First-principles data

When a surface Pd atom (bonded to H and 9 Pd, and to Si of the adsorbate; 0.1 Å above the adsorbate-free surface's top heavy atom) beside reacted SiH4 (split into SiH (on Pd) and 3 × H (on Pd)) on clean Pd(111) (θ = 0.95 nm⁻²) is calculated with r²SCAN ΔSCF on r²SCAN+rVV10 geometries (remark: its lab check passed, but had no case like this; other products may be lower), the core-level Pd 3d5/2 binding energy (from the Fermi level, calibrated to one measured line) is 336.11 eV, the core-level Pd 3d5/2 binding-energy shift (relative to the substrate's own line) is 1.03 eV, the initial-state part of the Pd 3d5/2 shift (relative to the substrate's own line) is 0.42 eV and the final-state (screening) part of the Pd 3d5/2 shift (relative to the substrate's own line) is 0.61 eV.